Calculated properties

compound	case	method	remark	result
Mg interstitial in a-Ta$_{40}$W$_{35}$Si$_{25}$	largest-void insertion with ionic relaxation, mean of the per-site values	RPBE on r2SCAN geometries	the same calculation in r2SCAN missed its lab check; a learned potential made the glass; other atoms move most in some hops; the glass settled further at some sites; single hops understate the barrier to diffusion	smallest single-jump activation barrier 0.99 eV; solution energy at the transition state of the lowest-barrier hop (bulk Mg reference) 3.00 eV
In interstitial in a-Ni$_{60}$Nb$_{40}$	largest-void insertion with ionic relaxation, mean of the per-site values	RPBE on r2SCAN geometries	the same calculation in r2SCAN missed its lab check; a learned potential made the glass; single hops understate the barrier to diffusion	smallest single-jump activation barrier 1.35 eV
Mg interstitial in a-Ru$_{80}$P$_{20}$	largest-void insertion with ionic relaxation, mean of the per-site values	r²SCAN	this method missed its lab check; a learned potential made the glass; other atoms move most in some hops; some hops end in hardly any well; single hops understate the barrier to diffusion	smallest single-jump activation barrier 1.34 eV
Ga interstitial in a-Ru$_{80}$P$_{20}$	largest-void insertion with ionic relaxation, mean of the per-site values	r²SCAN	this method missed its lab check; a learned potential made the glass; single hops understate the barrier to diffusion	smallest single-jump activation barrier 1.06 eV